{"formula": "reactant complex of the gas-phase reaction Si(CH3)2(N(CH3)2)2 + B(OH)(OSiH3)2 → Si(CH3)2(N(CH3)2)(OB(OSiH3)2) + HN(CH3)2", "case": "singlet; second reactant: a molecular model of boron's hydroxyl; surface modeled: silica", "xc": "ωB97X-D3(BJ)", "Si-N bond length (bond that breaks during the reaction) [Å]": 1.77, "Mayer bond order (MBO) of the Si–N bond cleaved during the reaction": 0.91, "H-O bond length (bond that breaks during the reaction) [Å]": 1.00, "Mayer bond order (MBO) of the H–O bond cleaved during the reaction": 0.84, "Si–O separation for the bond created by the reaction [Å]": 3.84, "MBO(Si–O) for the bond formed during the reaction": 0.00}
{"formula": "a shorted capacitor of polar (Pca21) HfO2 (001) between Pd(111) electrodes", "case": "8 cation planes thick, fcc Pd strained to fit the film, abrupt single-domain model, polarization counted from cubic fluorite", "xc": "r²SCAN+rVV10", "remark": "not checked against measurements; the electrode is strained by up to 5.3%; an electrode reconstructed", "P_z(film center)/P_z(bulk) [%]": 111}
{"formula": "cubic Mo", "sg": "Im-3m", "case": "diffusion of Mo-site Ag via Mo vacancies, path: the lowest for long-range travel", "xc": "RPBE", "migration barrier E_m [eV]": 1.29}
{"formula": "the gas-phase dissociative ionization e⁻ + RuH(PF3)2 → Ru(PF3)2⁺ + H + 2 e⁻", "xc": "r²SCAN-D4//ωB97X-D3(BJ)", "remark": "not checked against measurements", "thermodynamic threshold (T = 0 K) [eV]": 10.00}
{"formula": "bare TiN(100) surface", "case": "ordered monolayer of the phosphonic acid C2H7O3P (R-PO(OH)2 → RPO3H* + ½ H2, R = ethyl)", "xc": "optB88-vdW on rev-vdW-DF2 geometries", "remark": "this kind of calculation missed its lab check", "packing density with the lowest energy per molecule among 3.2, 3.74 and 4.48 [molecules/nm²]": 3.20}
{"formula": "InGaZnO4 with an amorphous structure", "case": "O atom (bonded to 2 In and 1 Ga; 3.06 Å from the defect) at interstitial H (charge -1; as a hydroxyl; nearest metals Zn at 2.4 Å, Zn at 2.6 Å, In at 2.8 Å, In at 2.8 Å and In at 2.9 Å)", "xc": "DFT (r2SCAN)", "remark": "not checked against measurements; a learned potential made the glass; it may ionize in a larger cell; metals trap two of the electrons, and in HSE06 such forms are almost never as stable as charge +1; without the cell's charged background, about 0.2 eV higher per unit of positive charge; with the core hole its sign may differ", "O 1s binding energy shift in the initial-state approximation, relative to the O mean in the pristine film [eV]": 0.17, "O 1s binding energy shift in the initial-state approximation, relative to the same atom without the defect [eV]": -0.06}
{"formula": "CH2CH* dissociation to CH2C* + H* at the (10-15) surface of ruthenium", "xc": "RPBE//rev-vdW-DF2", "E_TS − E_IS, with the adsorbed reactant as initial state [eV]": 0.07}
{"formula": "c-BN", "case": "C substituting for B complexed with H at an interstitial site, ground-state configuration in each charge state", "xc": "DD-r²SCAN", "remark": "not checked against measurements", "relaxation volume of the defect with charge 0 [Å³]": 4.8, "slope of the defect formation energy versus biaxial strain in the (001) plane (tensile positive) for charge state 0 [meV/%]": -193, "strain derivative of the defect formation energy for uniaxial stress along [110] (tensile strain positive), charge state 0, minimum over defect orientations [meV/%]": -229, "strain sensitivity of the defect formation energy under [110] uniaxial tensile stress, signed maximum over orientations (q = 0) [meV/%]": 34}
{"formula": "a-InGaZnO (In:Ga:Zn = 2:1:1)", "case": "O atom (bonded to 3 Ga and 1 Zn; to 2 Ga and 1 Zn without the defect; 3.24 Å from the defect) at interstitial H (charge -1; as a hydroxyl; nearest metals Ga at 2.4 Å, Zn at 2.6 Å, Ga at 2.6 Å, Ga at 2.6 Å and In at 2.9 Å)", "xc": "DFT (r2SCAN)", "remark": "not checked against measurements; a learned potential made the glass; the structure isn't a minimum in HSE06; metals trap two of the electrons, and in HSE06 such forms are almost never as stable as charge +1; includes a lasting rearrangement of the glass; without the cell's charged background, about 0.2 eV higher per unit of positive charge; with the core hole its sign may differ", "O 1s binding energy shift in the initial-state approximation, relative to the O mean in the pristine film [eV]": 0.67, "O 1s binding energy shift in the initial-state approximation, relative to the same atom without the defect [eV]": 0.83}
{"formula": "gaseous SiHI", "case": "name: iodosilylene", "xc": "CCSD(T)//ωB97X-D3(BJ)", "vertical IE [eV]": 8.99, "first adiabatic ionization energy [eV]": 8.77}
{"formula": "the aqueous reaction SiH2F2 + H2O → SiHF2(OH) + H2", "case": "undissociated molecules at 1 mol/L in pure water, no explicit solvent", "xc": "ωB97M-V/SMD//B3LYP-D4", "remark": "checked against only a few measurements", "reaction free energy at 25 °C [kJ/mol]": -96.4, "reaction electronic energy [kJ/mol]": -83.2}
{"formula": "S⁻ + WS2⁺ ion-pair channel of gas-phase WS3 under electron impact", "xc": "r²SCAN-D4//ωB97X-D3(BJ)", "remark": "not checked against measurements", "thermodynamic threshold (T = 0 K) [eV]": 10.81}
{"formula": "brookite TiO2 with 4 La for Ti and 2 O vacancies in 8 formula units", "case": "most stable arrangement identified, P1 cell fully relaxed at 0 GPa", "xc": "r²SCAN+rVV10", "remark": "not checked against measurements; the brookite cell is probably only metastable; the brookite cell is partly reconstructed; the brookite cell's phonons weren't tested", "average bond length at the La sites [Å]": 2.431, "ECoN(La)": 5.9, "average bond length at the Ti sites [Å]": 1.864, "ECoN(Ti)": 4.5}
{"formula": "180° polarization domain wall with (100) as its wall plane in ferroelectric tetragonal PbTiO3", "case": "with a and b clamped to SrTiO3", "xc": "HSE06 on r²SCAN+rVV10 geometries", "remark": "not checked against measurements", "calculated bandgap (of a single domain, on the supercell's k-mesh) [eV]": 2.90, "calculated bandgap (with the walls, on the supercell's k-mesh) [eV]": 2.97, "upward shift of the valence band top from its single-domain position [eV]": -0.05, "CBM shift with respect to the single domain [eV]": 0.02}
{"formula": "indium zinc oxide (amorphous, 2 In per 1 Zn)", "case": "In atom (bonded to 6 O; 3.69 Å from the defect) at an O vacancy (charge +2; the missing O was bonded to 3 In; nearest metals In at 2.2 Å, In at 2.2 Å, In at 2.8 Å, In at 3.3 Å and In at 3.6 Å)", "xc": "HSE06 on r²SCAN geometries", "remark": "such values missed their lab check, which had only other elements; a learned potential made the glass; includes a lasting rearrangement of the glass", "C_Q (e²qQ/h) of ¹¹⁵In [MHz]": 243}
{"formula": "pair of neutral Se and Rh atoms in vacuum", "case": "lowest electronic state obtained, classical binary collision, repulsive part of the potential only, selenium on rhodium at rest, incident energy in the lab frame", "xc": "scalar-relativistic r²SCAN", "remark": "not checked against measurements", "nuclear stopping cross-section S_n(E) at E = 177 eV [eV Å²]": 383, "nuclear stopping cross-section S_n(E) at E = 530 eV [eV Å²]": 754, "nuclear stopping cross-section S_n(E) at E = 1767 eV [eV Å²]": 1380, "nuclear stopping cross-section S_n(E) at E = 5302 eV [eV Å²]": 2180}
{"formula": "clean Ru(0001) vs. SiOCH modelled as methylated a-SiO2 with 2.8 Si-CH3/nm² and 1.4 OH/nm²", "case": "initial uptake of tricarbonyl(trimethylenemethane)ruthenium after the inhibitor iodoethane (100 Pa; a full layer wherever it stays), gas-phase precursor at a pressure of 10 Pa", "xc": "transition-state theory on r²SCAN+rVV10 (no better than guessing on published processes)", "remark": "this method missed its lab check on sticking probabilities; first steps on ideal surfaces, not a film's selectivity; one patch of a glass that a learned potential made; the limits are for a further step that takes 1 s or no time; the slab may have a lower form; this approach missed its lab check on selectivity; uptake on Ru(0001) is rough; uptake on SiOCH may be too low", "minimum log10 ratio of the uptake rate on Ru(0001) to that on SiOCH at 250 °C": -0.6, "minimum log10 ratio of the uptake rate on Ru(0001) to that on SiOCH at 350 °C": -0.5, "upper bound of log_10(r_Ru(0001)/r_SiOCH), r = uptake rate, at 250 °C": 0.8, "upper bound of log_10(r_Ru(0001)/r_SiOCH), r = uptake rate, at 350 °C": 2.8}
{"formula": "rutile GeO2", "sg": "P42/mnm", "case": "As on Ge's site, charge -1", "xc": "DFT (r2SCAN)", "remark": "such values missed their lab check", "initial-state ΔE_B(O 1s) w.r.t. perfect crystal (avg. of 4 atoms at r = 2.0 Å from defect center, lower-valued of 2 site types at this r) [eV]": -0.78, "initial-state ΔE_B(O 1s) w.r.t. perfect crystal (avg. of 2 atoms at r = 2.0 Å from defect center, higher-valued of 2 site types at this r) [eV]": -0.59, "initial-state Ge 2p BE shift vs. the perfect crystal (avg. of 2 atoms, 2.9 Å from defect center) [eV]": -0.50, "initial-state O 1s BE shift vs. the perfect crystal (avg. of 4 atoms, 3.3 Å from defect center) [eV]": -0.24, "initial-state Ge 2p BE shift vs. the perfect crystal (avg. of 3 atoms, 3.4 Å from defect center) [eV]": -0.33}
{"formula": "bare W(110)", "case": "reaction MoO2Cl2 → MoO2Cl* + Cl* at a full inhibitor layer of aniline (bound by aniline → C6H6N* + ½ H2; 2.0 per nm²), 1.48 nm² cell, gas at 10 Pa", "xc": "transition-state theory on rev-vdW-DF2//r²SCAN+rVV10", "remark": "not checked against measurements; an unconfirmed saddle; the product can fall back, so it assumes a further step that takes 1 s; with estimated vibrations", "base-10 logarithm of the per-site net rate in s⁻¹ at 250 °C, assuming no competing reactions": 4.1, "base-10 logarithm of the per-site net rate in s⁻¹ at 400 °C, assuming no competing reactions": 3.5, "base-10 logarithm of the per-site net rate in s⁻¹ at 550 °C, assuming no competing reactions": 2.9}
{"formula": "bare W(110) versus amorphous Si3N4 with 4.3 NH2 and 4.3 NH per nm²", "case": "initial uptake of MoCl5 after the inhibitor benzaldehyde (100 Pa; a full layer wherever it stays), precursor at 10 Pa", "xc": "transition-state theory on optB88-vdW//r²SCAN+rVV10 (no better than guessing on published processes)", "remark": "r2SCAN+rVV10 missed its lab check on sticking probabilities; first steps on ideal surfaces, not a film's selectivity; one patch of a glass that a learned potential made; the slab has a lower form; this approach missed its lab check on selectivity; uptake on Si3N4 may be too high; uptake on W(110) may be too high", "log10 of the uptake rate ratio of W(110) to Si3N4 at 250 °C": -0.2}
{"formula": "gaseous TaCl3(NH2)", "case": "name: amidotrichlorotantalum", "xc": "binary-encounter-Bethe (BEB) theory on Hartree-Fock orbitals with an ωB97M-V threshold", "remark": "not checked against measurements; Hartree-Fock's electronic state may differ from DFT's", "total electron-impact ionization cross section at 50 eV [Å²]": 14.9, "total electron-impact ionization cross section at 70 eV [Å²]": 15.7, "total electron-impact ionization cross section at 100 eV [Å²]": 15.2, "total electron-impact ionization cross section at 200 eV [Å²]": 12.0, "total electron-impact ionization cross section at 500 eV [Å²]": 6.96, "total electron-impact ionization cross section at 1000 eV [Å²]": 4.21}
{"formula": "zinc-blende Si0.5Ge0.5", "case": "Ge monovacancy complexed with F at an interstitial site, an ordered alloy, charge -2, spin 1/2, about Cs symmetry, nucleus: Si with 4 Ge at 2.40 Å, 6.13 Å from the atom with the most spin, mean of 2 alike", "xc": "PBEsol on HSE06 geometries", "net unpaired spin inside the atomic Voronoi polyhedron [electrons]": 0.011}
{"formula": "β-Ga2O3", "case": "As substituting for O, O site with 4 Ga ligands, mean bond length 2.01 Å, net spin moment 0 μB when the charge is +3 and 1 μB when it is +2, metastable geometry at charge +2", "xc": "HISS", "remark": "it has rearranged away from the named sites; one charge is never the lowest (negative U); the host also self-traps holes; such values missed their lab check", "vertical photoluminescence energy for hole capture at charge +2 [eV]": 2.07}
{"formula": "the gas-phase dissociation CHFBr⁻ → CFBr + H⁻", "xc": "ωB97M-V//ωB97X-D3(BJ)", "remark": "not checked against measurements", "E_diss at 0 K [eV]": 3.82}
{"formula": "an adlayer of C2H4 on Ir(211)", "case": "1.09 nm² cell", "xc": "optB88-vdW//rev-vdW-DF2", "remark": "a forced packing, past saturation", "average E_ads at 7.3 adsorbates/nm², negative for exothermic adsorption [eV]": -0.94, "average E_ads at 8.2 adsorbates/nm², negative for exothermic adsorption [eV]": -0.45}
{"formula": "a-SiO2 (4.1 OH/nm²)", "case": "reaction O-H* + Ru(C6H6)(chd) → O-Ru(C6H6)(chd·H)* (Ru(C6H6)(chd) = (benzene)(1,3-cyclohexadiene)ruthenium), 1.45 nm² supercell", "xc": "rev-vdW-DF2//r²SCAN+rVV10", "remark": "not checked against measurements; one patch of a glass that a learned potential made; the slab has a lower form", "adsorbed-product state energy with respect to the isolated reactants [eV]": -1.22}
{"formula": "pair of neutral Co and Cd atoms in vacuum", "case": "lowest-energy state found, separate α and β spatial orbitals", "xc": "scalar-relativistic LDA", "remark": "unlike r2SCAN's", "N_α − N_β at R = 0.45 Å": 1, "N_α − N_β at R = 1.1 Å": 1}
{"formula": "hydroxylated wurtzite ZnO(10-10) with 3.0 terminal OH, 3.0 bridging OH and 3.0 H2O per nm², with HCOOH adsorbed", "case": "coverage 0.75 per nm², reacted: split into CHO2 (on Zn) and H (on O), 1 O-H bond opened", "xc": "ωB97M-V//r²SCAN+rVV10", "remark": "not checked against measurements; other products may be lower", "reactive adsorption energy from the gas (negative if exothermic) [eV]": -1.08}
{"formula": "tetragonal (P42/nmc) HfO2 with Sr on 3.12% of the cation sites and compensating vacancies on 1.56% of the O sites", "case": "clamped to the polar phase's (111) plane at -3% biaxial strain, in its own lowest orientation, one quasi-random Hf31SrO63 cell", "xc": "r²SCAN+rVV10", "remark": "the tetragonal cell is distorted, and is tetragonal only on average", "ECN of Sr": 6.6, "d_mean(Sr), bond length [Å]": 2.434, "ECN of Hf": 6.4, "d_mean(Hf), bond length [Å]": 2.118, "ECN of O": 3.3, "d_mean(O), bond length [Å]": 2.124}
{"formula": "bond-breaking step that turns adsorbed C2H6 into adsorbed C2H5 plus hydrogen adatom on Co/Si-terminated CoSi(100)", "xc": "r²SCAN+rVV10//rev-vdW-DF2", "remark": "the same calculation in rev-vdW-DF2 missed its lab check; the slab's lower magnetic state isn't used", "E_TS − E_IS, with the adsorbed reactant as initial state [eV]": 0.70, "saddle-point energy with respect to the gaseous reactant [eV]": 0.25}
{"formula": "a free-standing (001) film of 6 cation layers cut from polar orthorhombic (Pca21) HfO2", "case": "polar axis c, 1×2 cell, with 2 × (OH⁻ added on the positive face and H⁺ added on the negative face), doped with 1 Zr for Hf per 52 Å² cell, dopants in the outermost cation layer at the polarization's positive face", "xc": "one-shot HSE06 on r²SCAN+rVV10 orbitals and geometries", "remark": "the same calculation in r2SCAN+rVV10 missed its lab check", "segregation energy from the film's middle (negative if favorable) [eV per Zr]": -0.058}
{"formula": "aqueous-phase [Fe(C2H3N3)(H2O)5]3+", "case": "octahedral, sextet, ligand bound by 1 ring N, protonated at ring N; ligand, in any protonation state: 1,2,4-triazole", "xc": "ωB97M-V/SMD//B3LYP-D4 with no outer waters", "Fe partial atomic charge (IAO) [e]": 2.00, "intrinsic atomic orbital charge on the 1,2,4-triazole ligand [e]": 0.27, "IAO group charge averaged over the water ligands [e]": 0.15, "most positive H atomic charge (IAO) [e]": 0.461, "N_α − N_β on Fe": 4.40}